r²SCAN+U gives CoCsO2 in I-42d a compression modulus of 61 GPa.

Boltzmann equation in PET-MAD, on a structure that the potential relaxed and DFT didn't predicts that gallium antimonate in P21/c (temperature: 300) has an isotropic average of the lattice thermal conductivity κ_l at room temperature from MLP-based BTE calculations of 19.08 W/(m K), a maximum directional lattice thermal conductivity κ_lat at room temperature (BTE with MLIP force constants) of 24.22 W/(m K), a Boltzmann-transport lattice thermal conductivity κ_l along the poorest-conducting direction at room temperature from a machine-learned force field of 15.63 W/(m K), an anisotropy factor κ_lat(max)/κ_lat(min) at room temperature from the BTE with MLIP force constants of 1.55, an isotopically pure mean κ_L at room temperature (MLIP, BTE) of 19.27 W/(m K) and a MLIP-BTE average phonon linewidth normalized by frequency at room temperature of 1.12 %.

Boltzmann equation in r²SCAN gives ZnCo3S4 in I-42m (temperature: 300) a ⟨Γ/ω⟩ (phonon BTE, r2SCAN, 300 K) of 1.16 % and a r2SCAN BTE coherent share of κ_lat at room temperature of 0.42 %.

DD-r²SCANH gives parawollastonite (CaSiO3) in P21/c a smallest vertical gap relative to the band gap E_g, both from DD-r2SCANH of 0.03 eV.